- amorphous InGaZnO4, O atom (bonded to 2 In and 1 Ga; 3.93 Å from the defect) at an O vacancy holding two H (charge 0; as two H on metals; the missing O was bonded to 1 Ga and 2 Zn; nearest metals Zn at 1.5 Å, Zn at 2.7 Å, Zn at 2.8 Å, Zn at 3.5 Å and Ga at 3.5 Å): LAK on r²SCAN geometries (remark: such values missed their lab check; a learned potential made the glass; the structure isn't a minimum in HSE06; includes a lasting rearrangement of the glass) quadrupole coupling C_Q of ¹⁷O 4.99 MHz
- TiH + O channel of gas-phase Ti(O)H dissociation: r²SCAN-D4//ωB97X-D3(BJ) (remark: not checked against measurements) bond dissociation energy at 0 K 7.05 eV
- reaction Al(CH3CH(CH2)CH3)(N(CH3)2)* → Al(CH3CH(CH2)CH3)* + N(CH3)2* on Al-terminated Al3Ti(110): harmonic transition-state theory on optB88-vdW//rev-vdW-DF2 (remark: the same calculation in rev-vdW-DF2 missed its lab check on barriers) log10 of the forward rate constant in s⁻¹ (200 °C) 4.6, log10 of the forward rate constant in s⁻¹ (300 °C) 6.1, log10 of the forward rate constant in s⁻¹ (400 °C) 7.2, log10 of the backward rate constant in s⁻¹ (300 °C, per site at unit coverages) 8.4
- isolated neutral Hf–Pb diatomic system, spin-polarized (unrestricted), lowest state found: scalar-relativistic r²SCAN net number of unpaired spins (0.45 Å apart) 0.00, net number of unpaired spins (0.5 Å apart) 2, net number of unpaired spins (0.6 Å apart) 2, net number of unpaired spins (0.7 Å apart) 2, net number of unpaired spins (0.8 Å apart) 2, net number of unpaired spins (0.9 Å apart) 2
- the reaction Cu(acac)* + H* → Cu* + Hacac* on Cu(111), Hacac: acetylacetone (enol), acac: acetylacetonate: harmonic transition-state theory on rev-vdW-DF2 (remark: this method missed its lab check on barriers; the saddle is only one stage's, and another may be higher; DFT didn't follow the whole path) log10 of the forward rate constant in s⁻¹ (200 °C, per site at unit coverages) 1.9, log10 of the forward rate constant in s⁻¹ (300 °C, per site at unit coverages) 4.0, log10 of the forward rate constant in s⁻¹ (400 °C, per site at unit coverages) 5.4, log10 of the backward rate constant in s⁻¹ (300 °C, per site at unit coverages) 7.9
- HCl adsorbed on OH/H2O-terminated AlN(0001), 3 OH and 1 H2O per 4 top Al atoms, molecular adsorption, coverage 1.00 nm⁻²: r²SCAN+rVV10 (remark: the slab has an unscreened polarization field; the surface is metastable, as it has a lower form; at best metastable, as a reacted form is lower in r2SCAN+rVV10) net Bader charge on the adsorbate -0.02 e, vacuum level shift on adsorption 0.42 eV
- the aqueous equilibrium [MoO2Cl2(H2O)2] ⇌ [MoO2Cl2(OH)(H2O)]⁻ + H⁺: ωB97M-V/SMD//B3LYP-D4 with 12 explicit outer waters (remark: this method missed its lab check; the method's mean absolute error on like measurements is 1.6 log units) pKa at 25 °C 1.7, standard Gibbs energy of reaction at 25 °C 9.5 kJ/mol
- α-cristobalite SiO2(101) with 4.9 single silanols per nm², C atom (in C12H34N4Zr; bonded to 3 H and C; C-C 1.53 Å; one of 3 alike) of reacted Zr(NEtMe)4 (turned into C12H34N4Zr (with H2 from the slab, on O)), coverage 0.61 per nm²: PBEsol ΔSCF on r²SCAN+rVV10 geometries (remark: not checked against measurements; other products may be lower) core-level C 1s binding-energy shift (relative to C bonded to 3 H and C in gaseous Zr(NEtMe)4) 0.98 eV
- Si0.5Ge0.5(100)(2×1) at 1 ML Cl coverage (one Cl on each dimer atom), SiH4 adsorbed, 1.22 nm² surface unit cell: transition-state theory on ωB97M-V//r²SCAN+rVV10 (remark: not checked against measurements; one random arrangement of the alloy) Arrhenius activation energy of molecular desorption (250 °C) 0.05 eV, log10 of the rate constant of molecular desorption in s⁻¹ (150 °C) 12.4, log10 of the rate constant of molecular desorption in s⁻¹ (250 °C) 12.6, log10 of the rate constant of molecular desorption in s⁻¹ (350 °C) 12.6, log10 of the rate constant of molecular desorption in s⁻¹ (450 °C) 12.6
- the reaction CNC(CH3)NCHO* + O* → CNC(CH3)NCO* + OH* on Ir(111): rev-vdW-DF2 (remark: this method missed its lab check) activation barrier from the separately adsorbed reactants 2.23 eV
- polar orthorhombic (Pca21) HfO2 with Gd on 12.5% of the cation sites and Ta on 12.5% of the cation sites, stress-free, one quasi-random Hf24Gd4Ta4O64 cell: r²SCAN+rVV10 (remark: not checked against measurements) mean optical permittivity 4.81
- monolayer MoSe2 sandwiched between two WSe2 monolayers with the bottom-to-top stacking sequence AbA CaC AcA, stacking listed bottom to top, anions in uppercase, layers strained to a common in-plane lattice constant: rev-vdW-DF2 with spin-orbit coupling (remark: not checked against measurements) share of the conduction band minimum on layer 2 from the bottom 65 %, share of the conduction band minimum on layer 3 from the bottom 22 %